Computed values

Task: estimate the DFT-PBEsol result for strontium trisulfide (space group P4̄2₁m, No. 113).
Answer: bulk modulus 46 GPa

Q: What does SevenNet-0 (machine-learned potential) give for NbPtAg₃Pd (space group P1, No. 1)?
A: The bulk modulus is 153 GPa.

Q: What does GFN1-xTB (tight binding) give for MgPt₈ (space group I4/mmm, No. 139)?
A: The bulk modulus is 162 GPa.

Task: estimate the DFT-PBEsol result for ordered Sn₀.₇₅Ge₀.₂₅S (space group R3m, No. 160).
Answer: bulk modulus 47 GPa

Q: What does DFT-PBEsol give for ordered Ta₀.₅Nb₀.₅W₀.₅Mo₀.₅ (space group P4̄3m, No. 215)?
A: The bulk modulus is 247 GPa.

Q: What does MACE-MPA-0 (machine-learned potential) give for Ca₂IrInO₆ (space group C2/m, No. 12)?
A: The bulk modulus is 135 GPa.

Q: What does rev-vdW-DF2 give for ordered In₀.₅Al₀.₅Cl₃ (space group C2, No. 5)?
A: The bulk modulus is 19 GPa.

Task: estimate the WC result for BaLiBi (space group P6₃/mmc, No. 194).
Answer: bulk modulus 31 GPa

Q: What does DFT (LDA) give for titanium oxyfluoride (space group P4/mmm, No. 123)?
A: The bulk modulus is 153 GPa.

Q: What does EAM (force field) give for PtCo₂Pd (space group P3m1, No. 156)?
A: The bulk modulus is 218 GPa.

Task: estimate the PET-OMAD-S (machine-learned potential) result for Mg2Sn5S5Se2 (space group R3m).
Answer: bulk modulus 60 GPa

Q: What does MACE-MPA-0 (machine-learned potential) give for Sr₂LuSbO₆ (space group C2/m, No. 12)?
A: The bulk modulus is 137 GPa.

Q: What does PET-OMat-S (machine-learned potential) give for Be₄FeGe (space group F4̄3m, No. 216)?
A: The bulk modulus is 150 GPa.

Experiment gives HgTe (zincblende, F-43m) a bulk modulus of 47.5 GPa (low-temperature limit).
Task: estimate the Stillinger-Weber (force field) result for wurtzite mercury telluride.
Answer: bulk modulus 42 GPa

Task: estimate the PET-OMAD-S (machine-learned potential) result for ZrSi₃CGe₃ (space group P3m1, No. 156).
Answer: bulk modulus 93 GPa

Q: What does DFT-PBEsol give for MgWMn₂B₄ (space group Pmmm, No. 47) (on the lattice of MgCrMn2B4)?
A: The bulk modulus is 273 GPa.

Q: What does DFT (LDA) give for Ba₄Pd (space group Pm3̄m, No. 221)?
A: The bulk modulus is 20 GPa.

Q: What does DFT-r2SCAN give for LiCoC₂O₆ (space group R3̄, No. 148)?
A: The bulk modulus is 95 GPa.

Experimentally, InSb (zincblende, F-43m) has a bulk modulus of 47.4 GPa.
Q: What does PET-OMat-S+D3(BJ) (machine-learned potential) give for wurtzite indium antimonide?
A: The bulk modulus is 38 GPa.

Q: What does DFT-PBEsol give for Ag4CuAl3 (space group P2/m)?
A: The bulk modulus is 116 GPa.

Q: What does SevenNet-l3i5 (machine-learned potential) give for SrSbO₃ (space group C2/m, No. 12)?
A: The bulk modulus is 121 GPa.

Task: estimate the DFT-PBEsol result for NaCl-type zinc polonide.
Answer: bulk modulus 57 GPa

Q: What does DFT-r2SCAN give for ordered ScIr₂Sn₀.₅Ge₀.₅ (space group P4/nmm, No. 129)?
A: The bulk modulus is 206 GPa.

Q: What does MACE-MPA-0 (machine-learned potential) give for TaRh₃ (space group I4/mmm, No. 139)?
A: The bulk modulus is 266 GPa.